compound	space group	method	atomic volume [Å^3/atom]
Ta5Nb3N6	C2/m	HSE12+SOC	11.6